First-principles data

RPBE//rev-vdW-DF2 gives the reaction CHCHCH(O)CHCCC* → CCHCH(O)CHCCC* + H* on Ru(10-11) an activation barrier from the adsorbed reactant of 0.20 eV.
r2SCAN+rVV10//rev-vdW-DF2 gives the reaction H2* → 2 H* on Mo(110) precovered with 2.3 (Cp) per nm² (1.75 nm² cell) (remark: the same calculation in rev-vdW-DF2 missed its lab check on clean surfaces' barriers; an adsorbed state may be short-lived) an activation barrier from the adsorbed reactant of 0.01 eV.